Computed values

Task: estimate the DFT-r2SCAN result for cubic Laves phase Pd2Sr [Fd-3m].
Answer: ħω_p (intraband, unscreened) 2.88 eV, position of the lowest plasmon resonance 8.02 eV, −ε1/ε2 at 633 nm 0.04, αs (opaque sample) 45 %, visible light transmittance of a 10 nm film 25 % and interband ε2 averaged over 800–2500 nm 28

Task: estimate the r2SCAN+U result for BiO4U3 [P4/mmm].
Answer: ħω_p (intraband, unscreened) 2.25 eV, position of the lowest plasmon resonance 15.31 eV, αs (opaque sample) 67 %, visible light transmittance of a 10 nm film 62 % and interband ε2 averaged over 800–2500 nm 11

Q: What does DFT-r2SCAN give for Mg8In3 [C2/m]?
A: The ħω_p (intraband, unscreened) is 6.88 eV, the lowest principal unscreened plasma frequency is 6.50 eV, the position of the lowest plasmon resonance is 11.34 eV, the −ε1/ε2 at 633 nm is 1.8, the αs (opaque sample) is 14 % and the visible light transmittance of a 10 nm film is 17 %.

Task: estimate the DFT-r2SCAN result for Rh3RuSc4 [I4/mmm].
Answer: ħω_p (intraband, unscreened) 4.85 eV, position of the lowest plasmon resonance 10.84 eV, −ε1/ε2 at 633 nm 0.52, αs (opaque sample) 41 %, visible light transmittance of a 10 nm film 42 % and spectral width of the hyperbolic regime 0.00 eV